compound & space group & case & method & result \\
\hline
Fe-Ga compound FeGa & P4/mmm & (101) facet, slab: large & learned potential, on a structure that it relaxed and DFT didn't & adsorption energy of H by a learned potential, on a structure that it relaxed and DFT didn't -0.15 eV; adsorption energy of Cl by a learned potential, on a structure that it relaxed and DFT didn't -0.87 eV; adsorption energy of H less that of Cl by a learned potential, on a structure that it relaxed and DFT didn't 0.72 eV \\
niobium gallium silicide Nb$_{5}$GaSi$_{2}$ & I4/mcm & (213) facet, slab: large & learned potential, on a structure that it relaxed and DFT didn't & adsorption energy of H by a learned potential, on a structure that it relaxed and DFT didn't -1.26 eV; adsorption energy of N by a learned potential, on a structure that it relaxed and DFT didn't -2.73 eV; adsorption energy of H less that of N by a learned potential, on a structure that it relaxed and DFT didn't 1.46 eV \\
nickel tantalum oxide NiTa$_{2}$O$_{6}$ & P4$_{2}$/mnm & (110) facet, slab: large & learned potential, on a structure that it relaxed and DFT didn't & adsorption energy of H by a learned potential, on a structure that it relaxed and DFT didn't -1.05 eV \\
zinc ruthenium oxide ZnRu$_{2}$O$_{6}$ & P321 & (10$\bar{1}$0) facet, slab: large & learned potential, on a structure that it relaxed and DFT didn't & adsorption energy of H by a learned potential, on a structure that it relaxed and DFT didn't -1.53 eV; adsorption energy of S by a learned potential, on a structure that it relaxed and DFT didn't -1.34 eV; adsorption energy of H less that of S by a learned potential, on a structure that it relaxed and DFT didn't -0.18 eV \\
barium ruthenium oxide Ba$_{2}$RuO$_{3}$ & Immm & (001) facet, slab: large & learned potential, on a structure that it relaxed and DFT didn't & adsorption energy of H by a learned potential, on a structure that it relaxed and DFT didn't -0.04 eV; adsorption energy of CH3 by a learned potential, on a structure that it relaxed and DFT didn't 1.22 eV; adsorption energy of H less that of CH3 by a learned potential, on a structure that it relaxed and DFT didn't -1.26 eV \\
manganese cobalt ruthenium arsenide Mn$_{3}$CoRu$_{2}$As$_{3}$ & Amm2 & (102) facet, slab: large & learned potential, on a structure that it relaxed and DFT didn't & adsorption energy of H by a learned potential, on a structure that it relaxed and DFT didn't -0.65 eV; adsorption energy of CO by a learned potential, on a structure that it relaxed and DFT didn't -1.74 eV; adsorption energy of H less that of CO by a learned potential, on a structure that it relaxed and DFT didn't 1.09 eV \\
molybdenum manganese boride Mo$_{3}$MnB$_{4}$ & Pm & (012) facet, slab: large & learned potential, on a structure that it relaxed and DFT didn't & adsorption energy of H by a learned potential, on a structure that it relaxed and DFT didn't -0.612 eV \\
calcium cobalt iodide Ca$_{2}$Co$_{2}$I & P6$_{3}$/mmc & (0001) facet, slab: large & learned potential, on a structure that it relaxed and DFT didn't & adsorption energy of H by a learned potential, on a structure that it relaxed and DFT didn't -0.43 eV; adsorption energy of S by a learned potential, on a structure that it relaxed and DFT didn't -1.92 eV; adsorption energy of H less that of S by a learned potential, on a structure that it relaxed and DFT didn't 1.49 eV \\
lanthanum palladium telluride LaPd$_{2}$Te$_{2}$ & Pnma & (010) facet & learned potential, on a structure that it relaxed and DFT didn't & adsorption energy of H by a learned potential, on a structure that it relaxed and DFT didn't 0.10 eV \\
orthorhombic Fe2DySiC & Cmcm & (112) slab, slab: large & learned potential, on a structure that it relaxed and DFT didn't & adsorption energy of H by a learned potential, on a structure that it relaxed and DFT didn't -0.99 eV \\
strontium nickel phosphide SrNi$_{10}$P$_{6}$ & Pnma & (210) facet, slab: large & learned potential, on a structure that it relaxed and DFT didn't & adsorption energy of H by a learned potential, on a structure that it relaxed and DFT didn't -0.604 eV \\
barium germanide BaGe$_{2}$ & Pnma & (210) facet, slab: large & learned potential, on a structure that it relaxed and DFT didn't & adsorption energy of H by a learned potential, on a structure that it relaxed and DFT didn't 0.54 eV \\
Mn-Ir compound Mn$_{5}$Ir & Cmmm & (131) facet, slab: large & learned potential, on a structure that it relaxed and DFT didn't & adsorption energy of H by a learned potential, on a structure that it relaxed and DFT didn't -0.56 eV; adsorption energy of CO by a learned potential, on a structure that it relaxed and DFT didn't -1.757 eV; adsorption energy of H less that of CO by a learned potential, on a structure that it relaxed and DFT didn't 1.20 eV \\